1. CoHf₃Ru₂ [P4/mmm]: r2SCAN meta-GGA mean Bader atomic volume of hafnium 13.3 Å³, mean Bader atomic volume of cobalt 17.6 Å³, mean Bader atomic volume of ruthenium 21.0 Å³
2. Ba6PtAg3 [P21/c]: r2SCAN meta-GGA mean Bader atomic volume of barium 37.9 Å³, mean Bader atomic volume of platinum 44.1 Å³, mean Bader atomic volume of silver 51.8 Å³
3. AuSc₅ [C2/m]: r2SCAN meta-GGA mean Bader atomic volume of scandium 19.6 Å³, mean Bader atomic volume of gold 34.8 Å³
4. CaMg₂Sr₄ [R3̄m]: r2SCAN meta-GGA mean Bader atomic volume of strontium 32.8 Å³, mean Bader atomic volume of calcium 24.3 Å³, mean Bader atomic volume of magnesium 72.4 Å³
5. C18H12N2NiO4 [C2/m]: r2SCAN+rVV10 mean Bader atomic volume of nitrogen 12.7 Å³, mean Bader atomic volume of hydrogen 6.7 Å³, mean Bader atomic volume of nickel 9.0 Å³, mean Bader atomic volume of carbon 10.7 Å³, mean Bader atomic volume of oxygen 15.7 Å³
6. BaMg₂Sb₂ [P3̄m1]: r2SCAN+rVV10 mean Bader atomic volume of barium 29.4 Å³, mean Bader atomic volume of magnesium 8.0 Å³, mean Bader atomic volume of antimony 57.7 Å³
7. Br₅CuMn [C2/c]: r2SCAN+U+rVV10 mean Bader atomic volume of copper 13.3 Å³, mean Bader atomic volume of manganese 10.8 Å³, mean Bader atomic volume of bromine 32.9 Å³
8. AlInZr₆ [P4/mmm]: r2SCAN meta-GGA mean Bader atomic volume of zirconium 20.0 Å³, mean Bader atomic volume of indium 28.4 Å³, mean Bader atomic volume of aluminum 24.6 Å³